Calculated properties

bare Ru(0001) slab, F atom (bonded to Mo) of intact adsorbed MoF6, coverage 0.99 × 10¹⁴ cm⁻² | RPBE ΔSCF on r2SCAN+rVV10 geometries (remark: its lab check passed, but had no case like this; at best metastable, as a reacted form is lower) | binding energy of the F 1s photoemission line (zero at the Fermi level, calibrated using one measured line): 682.90 eV
Si(100)-(2×1) with every dimer capped by one OH and one H, the OH groups aligned on one side of the row, F atom (bonded to B; one of 3 alike) of intact adsorbed BF3, coverage 0.85 × 10¹⁴ cm⁻² | HSE06 ΔSCF on r2SCAN+rVV10 geometries (remark: its lab check passed, but had no case like this) | F 1s BE (vs. E_vac of the adsorbate-free surface, one-point calibration to experiment): 690.43 eV
hydroxylated α-Al2O3(0001), with 15.3 bridging OH per nm², F atom (bonded to Ti; one of 2 alike) of intact adsorbed TiF4, coverage 0.73 per nm² | HSE06 ΔSCF on r2SCAN+rVV10 geometries (remark: its lab check passed, but had no case like this) | F 1s BE (vs. E_vac of the adsorbate-free surface, one-point calibration to experiment): 689.51 eV
am-HfO₂ with a surface OH concentration of 6.7 per nm², F atom (bonded to B, and to Hf of the surface) of intact adsorbed BF3, coverage 0.84 × 10¹⁴ cm⁻² | r2SCAN ΔSCF on r2SCAN+rVV10 geometries (remark: its lab check passed, but had no case like this; one small patch, and a learned potential made the glass; a bond of the surface opens) | F 1s BE (vs. E_vac of the adsorbate-free surface, one-point calibration to experiment): 690.71 eV
Si-terminated bare CoSi₂(111) surface (outermost trilayer Si-Co-Si), F atom (bonded to Si of the surface) of reacted CF2 (split into CF (on Co and Si) and F (on Si)), coverage 0.91 × 10¹⁴ cm⁻² | r2SCAN ΔSCF on r2SCAN+rVV10 geometries (remark: its lab check passed, but had no case like this; other products may be lower) | binding energy of the F 1s photoemission line (zero at the Fermi level, calibrated using one measured line): 685.11 eV
bare, unpassivated (001) surface of the C54 polymorph of TiSi₂, F atom (bonded to C; F-C 1.34 Å; one of 2 alike) of intact adsorbed hexafluoroacetylacetone (enol), coverage 0.64 × 10¹⁴ cm⁻² | PBEsol ΔSCF on r2SCAN+rVV10 geometries (remark: its lab check passed, but had no case like this; the thin slab distorts; the surface is metastable, as it has a lower form) | binding energy of the F 1s photoemission line (zero at the Fermi level, calibrated using one measured line): 688.68 eV
hydroxylated α-cristobalite SiO₂(101) (single silanols, 4.9 OH/nm²), F atom (bonded to Si of the surface) of reacted ClF3 (split into ClF2HO (with OH from the slab, with no bond to the surface) and F (on Si)), coverage 0.61 × 10¹⁴ cm⁻² | PBEsol ΔSCF on r2SCAN+rVV10 geometries (remark: its lab check passed, but had no case like this; other products may be lower) | F 1s BE (vs. E_vac of the adsorbate-free surface, one-point calibration to experiment): 692.43 eV
gaseous nitrogen trifluoride (NF3), F atom (bonded to N; one of 3 alike), free molecule | PBEsol ΔSCF on r2SCAN+rVV10 geometries | F 1s BE (vs. E_vac, one-point calibration to experiment): 694.77 eV | F 1s binding energy shift relative to F bonded to H in gas-phase HF: 0.46 eV
bare Ir(111) slab, F atom (bonded to Mo; F-Mo 1.84 Å; one of 2 alike) of intact adsorbed MoF6, coverage 0.98 × 10¹⁴ cm⁻² | PBEsol ΔSCF on r2SCAN+rVV10 geometries (remark: its lab check passed, but had no case like this; partly dissociated, with a bond stretched by over 18%) | binding energy of the F 1s photoemission line (zero at the Fermi level, calibrated using one measured line): 683.47 eV
bare a-InGaZnO₄, F atom (bonded to Mo, and to Ga of the surface) of intact adsorbed MoF6, coverage 0.86 × 10¹⁴ cm⁻² | HSE06 ΔSCF on r2SCAN+rVV10 geometries (remark: its lab check passed, but had no case like this; one small patch, and a learned potential made the glass; partly dissociated, with a bond stretched by over 18%; a bond of the surface opens) | F 1s BE (vs. E_vac of the adsorbate-free surface, one-point calibration to experiment): 691.36 eV
NiAl(110) (clean surface), F atom (bonded to Al of the surface) of reacted CF3 (split into CF2 (on Ni) and F (on Al)), coverage 1.08 × 10¹⁴ cm⁻² | RPBE ΔSCF on r2SCAN+rVV10 geometries (remark: its lab check passed, but had no case like this; other products may be lower) | binding energy of the F 1s photoemission line (zero at the Fermi level, calibrated using one measured line): 683.42 eV
bare Mo(110) slab, F atom (in C4F4; bonded to C; one of 2 alike) of reacted hexafluorobutadiene (split into C4F4 (on Mo) and 2 × F (on Mo)), coverage 0.89 × 10¹⁴ cm⁻² | r2SCAN ΔSCF on r2SCAN+rVV10 geometries (remark: its lab check passed, but had no case like this; other products may be lower) | binding energy of the F 1s photoemission line (zero at the Fermi level, calibrated using one measured line): 686.06 eV
RuAl(110) (clean surface), F atom (in F3Si; bonded to Si, and to Ru of the surface) of reacted SiF4 (split into F3Si (on Ru) and F (on Al and Ru)), coverage 1.00 × 10¹⁴ cm⁻² | r2SCAN ΔSCF on r2SCAN+rVV10 geometries (remark: its lab check passed, but had no case like this; other products may be lower) | binding energy of the F 1s photoemission line (zero at the Fermi level, calibrated using one measured line): 685.23 eV